Computed values

compound, space group, system, theory, remark, result
ZrVCo, Imma, -, r²SCAN, -, avg. distance from Zr to its 15 NNs 2.967 Å
CoAg3Al3, R3m, "neutral Al-site vacancy (V_{Al}) (site 3 of 3), 28-atom supercell, elemental reference states", r²SCAN, doubtful, E_form 0.84 eV
Mn2Fe3Pd, C2/m, -, PBEsol, doubtful, lowest zone-center optical phonon frequency (negative if imaginary) 160.4 1/cm
Mg3Co4Si4, I-43m, "Cd replacing Mg (Cd_{Mg}), 1 out of 12", optB88-vdW, -, density of states N(E) averaged over approximately EF ± 0.4 eV 0.411 states/eV per atom
Ca3Ga2Ge4 (010) surface, C2/m, 8.2 Å thick, optPBE-vdW, "doubtful: the cells may differ in a second way, such as a distortion that only some of them made, so their differences needn't come from the stated change", workfunction 3.69 eV
SrAl, -, "slab cut parallel to the (11-20) plane, with a thickness of about 9 Å", HSE06, -, calculated band gap 0.00 eV
Cu2ZnSnS4, I-42m, "Si substituting for Sn, 1 in 4", HSE06, -, calculated largest gap near EF 1.485 eV; calculated E_LUMO − E_HOMO 1.485 eV
rhombohedral bismuth triselenide, R-3m, "Be replacing Bi (Be_{Bi}), 1 out of 14", r2SCAN+D3(BJ)-ATM, -, ΔE_sub 0.70 eV
MnPbTeO6, P312, -, PBEsol, not the ground state, conduction-band effective mass 0.66 m_e
ZrTaCSn (10-10) surface, P-3m1, 11.4 Å thick, PBEsol, -, surface energy σ 2.54 J/m^2
MgPd2Ag6, C2/m, -, PBEsol, -, lowest zone-center optical phonon frequency (negative if imaginary) 99.04 1/cm
PbSnSSe, P2/m, "neutral Se antisite on the Sn site (Se_{Sn}) (next to 4 S and 2 Se), 32 atoms per supercell", r²SCAN, -, average outward breathing displacement of the defect's nearest neighbours 0.132 Å; greatest distance moved by any host atom 0.372 Å